First-principles data

trigonal ordered Hg0.75Zn0.25S0.5Se0.5 (space group P3m1) (-0.5% uniaxial deformation along [1-100]) was studied in DFT (r2SCAN), where its volume per atom equals 26.1 Å³/atom.

Within HSE06+D3, monoclinic CCl3F3Ge (space group C2/m) is found to have a volume per atom of 22.9 Å³/atom.

tetragonal Ta7CrAu4 (space group I4mm) was studied in HISS, where its volume per atom equals 17.1 Å³/atom.

Hf4CoNi3Si4 (space group Pmm2) was studied in r2SCAN+rVV10, where its volume per atom equals 16.1 Å³/atom.